Computed values

At the r²SCAN level, La1 N3 Nb1 Zr1 in P21/m shows a resistivity times mean free path along worst axis of 52.9 ×10⁻¹⁶ Ω m². At the r²SCAN level, Hf1 N6 Y5 in C2/m shows a resistivity times mean free path along worst axis of 29.5 ×10⁻¹⁶ Ω m². According to r²SCAN, MgTa4Se8 in P63/mmc has a resistivity times mean free path along worst axis of 87.8 ×10⁻¹⁶ Ω m². According to r²SCAN, Al8 Ge1 in I4/mmm has a resistivity times mean free path along worst axis of 6.63 ×10⁻¹⁶ Ω m².